{"formula": "rhombohedral Sr₃ScCrO₆", "sg": "#167", "case": "chlorine-for-oxygen substitution (ClO), 1 of 24 replaced", "xc": "r²SCAN+rVV10", "remark": "not the ground state", "total magnetization of the cell [μ_B]": 11, "largest atomic spin magnetic moment [μ_B]": 2.477}
{"formula": "CdAl4As4S", "sg": "R3m", "case": "Zn substituting for Al (site 3 of 4), 1 in 16", "xc": "HSE06", "remark": "doubtful", "total magnetization of the cell [μ_B]": 0.000, "largest atomic spin magnetic moment [μ_B]": 0.000}
{"formula": "rhombohedral ThOI₂", "sg": "#160", "case": "neutral iodine monovacancy (VI) (site 2 of 2), 28 atoms per supercell", "xc": "LDA", "remark": "doubtful", "total magnetization of the cell [μ_B]": 0.249, "largest atomic spin magnetic moment [μ_B]": 0.017}
{"formula": "tetragonal YNbO4", "sg": "I41/a", "case": "Te substituting for Nb, 10% Te", "xc": "r2SCAN", "total magnetization of the cell [μ_B]": 1, "largest atomic spin magnetic moment [μ_B]": 0.168}
{"formula": "trigonal Zr₂TiVS₈", "sg": "#164", "case": "neutral antisite titanium on the zirconium sublattice (Ti(Zr)), 36 atoms per supercell", "xc": "r²SCAN+D3(BJ)", "total magnetization of the cell [μ_B]": 3}
{"formula": "trigonal KNiRhCl₆", "sg": "#149", "case": "neutral chlorine interstitial (Clᵢ), 27 atoms per supercell", "xc": "PBEsol", "total magnetization of the cell [μ_B]": 6.998, "largest atomic spin magnetic moment [μ_B]": 1.420}
{"formula": "magnesium metagermanate ilmenite", "case": "erbium-for-magnesium substitution (ErMg), 1 of 8 replaced", "xc": "PBEsol", "remark": "doubtful", "total magnetization of the cell [μ_B]": 2.518, "largest atomic spin magnetic moment [μ_B]": 2.434}
{"formula": "K2Ca2PAs", "sg": "P4mm", "case": "Si substituting for As, 1 in 4", "xc": "r2SCAN", "total magnetization of the cell [μ_B]": 1}
{"formula": "triclinic silicon(IV) oxide", "sg": "#1", "case": "niobium-for-silicon substitution (NbSi) (site 2 of 4), 5% Nb doping", "xc": "LDA", "total magnetization of the cell [μ_B]": 1}
{"formula": "monoclinic calcium metavanadate", "sg": "#12", "case": "tellurium-for-vanadium substitution (Te(V)), 25% Te doping", "xc": "PBEsol", "total magnetization of the cell [μ_B]": 1, "largest atomic spin magnetic moment [μ_B]": 0.151}
{"formula": "cubic silver tetracyanoborate", "sg": "#215", "case": "zinc-for-silver substitution (ZnAg), 14.3% Zn doping", "xc": "r2SCAN", "total magnetization of the cell [μ_B]": 1, "largest atomic spin magnetic moment [μ_B]": 0.042}
{"formula": "monoclinic copper(I) chromite", "sg": "#12", "case": "neutral antisite copper on the chromium sublattice (CuCr), 32 atoms per supercell", "xc": "PBEsol", "total magnetization of the cell [μ_B]": 3, "largest atomic spin magnetic moment [μ_B]": 2.625}
{"formula": "wurtz-kesterite Li₂CoSnS₄", "case": "iron-for-cobalt substitution (FeCo), 1 of 4 replaced", "xc": "PBEsol", "total magnetization of the cell [μ_B]": 13, "largest atomic spin magnetic moment [μ_B]": 3.184}
{"formula": "cubic ordered W₀.₂₅Mo₀.₇₅", "sg": "#225", "case": "iron-for-molybdenum substitution (FeMo) (next to 8 Mo), 1 of 24 replaced", "xc": "PBEsol", "remark": "doubtful: the moment doesn't fit the electron count, so bands are partly filled on this k-mesh", "total magnetization of the cell [μ_B]": 4.177, "largest atomic spin magnetic moment [μ_B]": 2.626}
{"formula": "Ba3VO5", "sg": "I4/mcm", "case": "neutral Ba interstitial, 36-atom cell", "xc": "PBE0", "total magnetization of the cell [μ_B]": 6, "largest atomic spin magnetic moment [μ_B]": 1.731}
{"formula": "trigonal Li₂CrO₂F", "sg": "#164", "case": "neutral fluorine monovacancy (VF), 24 atoms per supercell", "xc": "r²SCAN+rVV10", "remark": "not the ground state", "total magnetization of the cell [μ_B]": 13, "largest atomic spin magnetic moment [μ_B]": 2.603}
{"formula": "β-strontium carbodiimide", "sg": "#166", "case": "germanium-for-nitrogen substitution (GeN), 1 of 16 replaced", "xc": "PBEsol", "total magnetization of the cell [μ_B]": 1, "largest atomic spin magnetic moment [μ_B]": 0.098}
{"formula": "orthorhombic dicalcium manganate", "sg": "#64", "case": "neutral manganese monovacancy (VMn), 28 atoms per supercell", "xc": "LDA", "remark": "not the ground state", "total magnetization of the cell [μ_B]": 5, "largest atomic spin magnetic moment [μ_B]": 2.230}
{"formula": "tetragonal InGaPAs", "sg": "#115", "case": "germanium-for-phosphorus substitution (GeP) (next to 4 In), 1 of 8 replaced", "xc": "r²SCAN+D3(BJ)-ATM", "remark": "doubtful", "total magnetization of the cell [μ_B]": 0.259, "largest atomic spin magnetic moment [μ_B]": 0.063}
{"formula": "rhombohedral La₂TeH₄", "sg": "#166", "case": "phosphorus-for-tellurium substitution (PTe), 25% P doping", "xc": "SCAN+rVV10", "total magnetization of the cell [μ_B]": 1, "largest atomic spin magnetic moment [μ_B]": 0.296}
{"formula": "cubic molybdenum(IV) oxide", "sg": "#225", "case": "phosphorus-for-oxygen substitution (PO), 1 of 32 replaced", "xc": "mBJ", "remark": "doubtful: the moment doesn't fit the electron count, so bands are partly filled on this k-mesh", "total magnetization of the cell [μ_B]": 23.8, "largest atomic spin magnetic moment [μ_B]": 1.777}
{"formula": "trigonal Mg₂CdZnSe₄", "sg": "#156", "case": "neutral cadmium monovacancy (VCd), 32 atoms per supercell", "xc": "r²SCAN+rVV10", "remark": "doubtful", "total magnetization of the cell [μ_B]": 0.117, "largest atomic spin magnetic moment [μ_B]": 0.044}
{"formula": "tetragonal Mg₂CuGaSe₄", "sg": "#121", "case": "arsenic-for-selenium substitution (AsSe), 1 of 20 replaced", "xc": "PBEsol+D3(BJ)", "remark": "doubtful: the moment doesn't fit the electron count, so bands are partly filled on this k-mesh", "total magnetization of the cell [μ_B]": 0.893, "largest atomic spin magnetic moment [μ_B]": 0.261}
{"formula": "tetragonal ScVPd₁₄", "sg": "#123", "case": "neutral palladium monovacancy (v(Pd)) (site 3 of 5), 32 atoms per supercell", "xc": "PBEsol", "remark": "doubtful", "total magnetization of the cell [μ_B]": 1.48}